First-principles data

## grain-boundary diffusion of Ti in the fcc Al Σ5 (001) twist boundary
RPBE results
remark: the same calculation in r2SCAN missed its lab check
migration barrier of the pair of substitutional Ti and a vacancy on Al sites (along [-130]): 1.20 eV
migration barrier of the Ti interstitial or interstitialcy (along [310]): 0.93 eV
migration barrier of the Ti interstitial or interstitialcy (along [-130]): 0.95 eV